crystal	symmetry	system	theory	remark	result
rhombohedral perovskite LaAlO3	-	+2.4% shear strain between [1-100] and [11-20]	PBEsol	-	energy relative to the unstrained structure 1.704 meV atom⁻¹; τ 2.527 GPa
W5Ge3	I4/mcm	-3% biaxial strain in the (001) plane, other dimensions held	MACE-MPA-0 (machine-learned potential)	-	energy relative to the unstrained structure 72.03 meV atom⁻¹; direction-averaged in-plane stress σip (positive for tension) -29.53 GPa
TiSn2Pt2Se10	P3m1, no. 156	+2.4% uniaxial strain along [1-100]	vdW-DF2	doubtful: the cells may differ in a second way, such as a distortion that only some of them made, so their differences needn't come from the stated change	energy relative to the unstrained structure 2.488 meV atom⁻¹; uniaxial stress σ (positive in tension) 1.677 GPa
Ti2Cu3	I4/mmm	+2.25% shear strain between [001] and [100]	r²SCAN	doubtful	energy relative to the unstrained structure 1.661 meV atom⁻¹; τ 1.734 GPa
Mg2SnCdSe4	C2/m, no. 12	-1.5% biaxial strain in the (010) plane	PBEsol	-	energy relative to the unstrained structure 3.797 meV atom⁻¹; direction-averaged in-plane stress σip (positive for tension) -1.776 GPa
stannite Cu2ZnSiTe4	-	+3% uniaxial strain along [110], other dimensions held	PBEsol	-	energy relative to the unstrained structure 5.977 meV atom⁻¹; uniaxial stress σ (positive in tension) 2.723 GPa
Y2C3N6	R-3c, no. 167	+3.6% biaxial strain in the (0001) plane	PET-OMat-S (machine-learned potential)	-	energy relative to the unstrained structure 11.86 meV atom⁻¹; direction-averaged in-plane stress σip (positive for tension) 3.134 GPa
Ta4Os2NiPdSn4	I-4	+3% biaxial strain in the (001) plane, other dimensions held	PBEsol	-	energy relative to the unstrained structure 39.50 meV atom⁻¹; direction-averaged in-plane stress σip (positive for tension) 10.26 GPa
Ti7In4	R-3m	-0.5% uniaxial strain along [0001]	MACE-MPA-0 (machine-learned potential)	-	energy relative to the unstrained structure 0.239 meV atom⁻¹; uniaxial stress σ (positive in tension) -0.793 GPa
LaScAl2O6	P-3m1, no. 164	+1.5% uniaxial strain along [11-20]	PET-OMat-S (machine-learned potential)	-	energy relative to the unstrained structure 0.979 meV atom⁻¹; uniaxial stress σ (positive in tension) 1.724 GPa
Cu4Zn2SiGeS8	C2, no. 5	+3% uniaxial strain along [010]	MACE-MPA-0 (machine-learned potential)	-	energy relative to the unstrained structure 2.731 meV atom⁻¹; uniaxial stress σ (positive in tension) 1.606 GPa
Rh2RuAl4	R3m, no. 160	+1% biaxial strain in the (0001) plane	r²SCAN+rVV10	-	energy relative to the unstrained structure 2.965 meV atom⁻¹; direction-averaged in-plane stress σip (positive for tension) 3.186 GPa